Computed values

cubic W₃Ni(111) slab [Pm-3m], 6.7 Å thick layer by DFT (PBE) (remark: doubtful: it includes the strain energy of another functional's geometry) => surface formation energy 2.76 J m⁻²
HfZrC2 [R-3m], F substituting for C, 1 in 14 by SevenNet-0 (machine-learned potential) => substitution energy -3.32 eV
triclinic Al₅Sb₃PAs [P1] by DFT (PBE) => direction-averaged hole mass m_h (harmonic mean) 0.244 m_0, ΔE_mix vs. I-4 Al₅P₄As and I-4 Al₅Sb₄As 18.96 meV per atom
rhombohedral Cu₂SeBr(11-20) slab [R3m], 3.9 Å thick layer by rSCAN (remark: doubtful: it includes the strain energy of another functional's geometry) => surface formation energy 0.31 J m⁻²
orthorhombic La₂YSe₃ [Immm] by PET-OMAD-S (machine-learned potential) => arithmetic mean of the Voigt and Reuss shear moduli 19.20 GPa, isotropic Young's modulus in the Voigt–Reuss–Hill (VRH) scheme 52.68 GPa, maximum zone-centre phonon frequency ω_max of the modelled cell 186.8 cm^-1, ΔE_mix vs. Fm-3m LaSe and Fm-3m YSe 12.03 meV per atom, polycrystalline Poisson's ratio ν (Hill average) 0.372, longitudinal sound speed in the polycrystalline material 3.807 km/s
SnSiO4 [Pmn21] by RPBE (remark: doubtful: it includes the strain energy of another functional's geometry) => formation energy per atom -1.74 eV atom⁻¹
Fe2PtPd [Pmmm] by SevenNet-l3i5 (machine-learned potential) (remark: without LO-TO splitting) => highest optical phonon frequency at Γ 160 cm^-1
monoclinic Cd₂SSe [Cm], neutral S interstitial (Sᵢ), 36-atom simulation cell by DFT (PBEsol) => calculated largest energy gap near the Fermi level 0.584 eV, calculated electronic gap between occupied and empty levels 0.584 eV